{"compound": "stibnite Sb2S3", "system": "Cl_S center, site 4c at 0.38 0.25 0.56, in the growth that favours it most", "method": "r2SCAN+rVV10 with HSE06 band edges", "formation energy (charge +1, Fermi level at VBM) [eV]": -0.83, "formation energy (charge 0, Fermi level at VBM) [eV]": 0.91, "formation energy (charge -1, Fermi level at VBM) [eV]": 1.99}
{"compound": "BiSiTe3", "space_group": "P-31m, #162", "system": "Sb_Te center, in the growth that favours it most", "method": "r2SCAN+rVV10 with HSE06 band edges", "remark": "further charges may be stable", "formation energy (charge -1, Fermi level at VBM) [eV]": 0.95}